DFT results

According to r2SCAN, for the best-conducting or the mean polarisation, YPd2Si2 (I4/mmm, #139) has an energy of the lowest plasmon for the best-conducting or the mean polarisation of 15.98 eV. According to PBEsol, for the best-conducting or the mean polarisation, ScMgCu2 (Fm-3m, #225) (wavelength: 250, thickness: 10) (remark: above a zero of ε1 at 3.51 eV that is too damped to count) has an energy of the lowest plasmon for the best-conducting or the mean polarisation of 12.85 eV. At the r2SCAN, for the best-conducting or the mean polarisation level, LiCuSb (F-43m, #216) shows an energy of the lowest plasmon for the best-conducting or the mean polarisation of 2.54 eV. According to r2SCAN+rVV10, for the best-conducting or the mean polarisation, Zr2Bi (I4/mmm) has an energy of the lowest plasmon for the best-conducting or the mean polarisation of 17.01 eV.